First-principles data

[HSE06] ordered Sc0.5Ga0.5N in P3m1, trigonal, (11-20) surface plane, 6.7 Å thick layer: calculated energy band gap = 3.0 eV
[PBE] KScBr4 in Cmmm, orthorhombic, (010) surface plane, 21.2 Å thick layer: surface energy γ = 0.0 J m⁻²
[r2SCAN] Heusler TiFe2Sn, (110) surface plane, 4.2 Å thick layer (remark: doubtful): net spin moment = 0.9 Bohr magnetons per atom
[MS2] Ag9GaSn2 in P-3m1 (remark: doubtful: it includes the strain energy of another functional's geometry): enthalpy of formation = 0.0 eV atom⁻¹
[PBE] VAlO3 in R3c, rhombohedral, Sn at the vanadium position, 1 out of 8: unit-cell edge length a = 4.993 Å, c-axis lattice parameter = 13.49 Å, mean dopant-site bond length (CN = 6) = 2.085 Å, ΔV/V (per-atom volumes) = 1.916 %
[PBEsol] Nb2CN in Imm2, orthorhombic, (100) surface plane, 6.0 Å thick layer: work function Φ = 4.0 eV
[r2SCAN+D4] Hg3Zn2SeTe4 in R3m, (11-20) surface, 6.6 Å film: electron affinity χ = 3.9 eV
[r2SCAN] tungsten trisulfide (WS3) in Pm-3m, cubic, vanadium at the W position, 1 out of 8: calculated energy gap between occupied and unoccupied states = 0.000 eV
[PET-OMAD-S (machine-learned potential)] Li2NbOsO6 in R3, rhombohedral, Pt at the Li position (site 1 of 2), 1 out of 8: energy of substitution = 5.6 eV
[MACE-MPA-0 (machine-learned potential)] Hg-1223 (HgBa2Ca2Cu3O8), neutral vacant Ca site, 32-atom simulation cell, with respect to the elemental phases: defect formation energy = 7.1 eV
[PBE] ordered In0.2Ga0.4Al0.4Sb in Cm, monoclinic, Se at the Sb position (next to 1 Al and 3 In), 1 out of 15: unit-cell edge length a = 7.748 Å, lattice parameter b = 4.466 Å, c-axis lattice parameter = 18.26 Å, mean dopant-site bond length (CN = 4) = 2.727 Å, ΔV/V (per-atom volumes) = -0.491 %
[LDA] LiMg2Ag3 in P-3m1: density of electronic states g(E) within roughly 0.4 eV on either side of the Fermi level = 0.296 states/eV per atom, max. Γ phonon freq. (computed cell) = 364.9 1/cm, ΔE_mix vs. Pm-3m MgAg and Pm-3m LiAg = 3.457 meV/atom
[PBEsol] D03 triiron silicide, (110) surface plane, 3.9 Å thick layer: net spin moment = 1.6 Bohr magnetons per atom
[r2SCAN] B2NAs in C2/m, monoclinic, (010) surface plane, 5.3 Å thick layer (remark: doubtful: it includes the strain energy of another functional's geometry): surface energy γ = 0.7 J m⁻²
[PET-OMAD-S (machine-learned potential)] TiMoSi2 in P21/m, monoclinic (remark: doubtful: it relaxed to a cell whose proportions differ from the given one's by over 8%): V/N = 14 Å³/atom
[r2SCAN] fluorite-type cobalt disilicide, Ag at the Co position, 1 out of 8: density of electronic states g(E) within roughly 0.4 eV on either side of the Fermi level = 0.258 states/eV per atom